HSE06 ΔSCF on r2SCAN+rVV10 geometries gives a Si atom (in C3H9OSi; bonded to O and 3 C) of reacted SiMe3(OMe) (split into C3H9OSi (on Si) and CH3 (on Si)) on clean Si(100)-p(2×2) with buckled dimers (coverage 0.85 per nm²) (remark: its lab check passed, but had no case like this; other products may be lower) a core-level Si 2p3/2 binding energy (from the vacuum level of the adsorbate-free surface, calibrated to one measured line) of 105.96 eV and a core-level Si 2p3/2 binding-energy shift (relative to the substrate's own line) of 1.67 eV.